{"formula": "CoAsS", "sg": "P213", "case": "neutral S vacancy", "xc": "r²SCAN", "vacancy-induced change in total magnetic moment [μB]": 0.00}
{"formula": "ZnGeP2", "sg": "P-42c", "case": "neutral vacant Zn site", "xc": "r²SCAN", "vacancy-induced change in total magnetic moment [μB]": 0.00}
{"formula": "Li3Mg2NbO6", "sg": "Fddd", "case": "neutral O vacancy", "xc": "HSE", "vacancy-induced change in total magnetic moment [μB]": 0.00}
{"formula": "NaHf2N3", "sg": "P-3m1", "case": "neutral vacant N site", "xc": "r²SCAN", "vacancy-induced change in total magnetic moment [μB]": 0.00}
{"formula": "LuAl(BO3)2", "sg": "R-3", "case": "neutral vacant O site", "xc": "r²SCAN", "vacancy-induced change in total magnetic moment [μB]": 0.00}
{"formula": "Cd2AlTaO6", "sg": "R3", "case": "neutral vacant O site", "xc": "r²SCAN", "vacancy-induced change in total magnetic moment [μB]": 0.00}
{"formula": "Rb2CoTe3O12", "sg": "P4_332", "case": "neutral vacant O site", "xc": "r2SCAN+U", "vacancy-induced change in total magnetic moment [μB]": 2}
{"formula": "InHf3N5", "sg": "Cmcm", "case": "neutral N vacancy", "xc": "r²SCAN", "vacancy-induced change in total magnetic moment [μB]": 0.00}